Computed values

1. RbLiNb2O6 (No. 146): WC (remark: doubtful) hole mass (harmonic mean over directions) 6.022 m_e
2. ZrRuN2 (No. 166), under +1.2% shear between [0001] and [1-100]: HSE06@PBE theoretical band gap 1.68 eV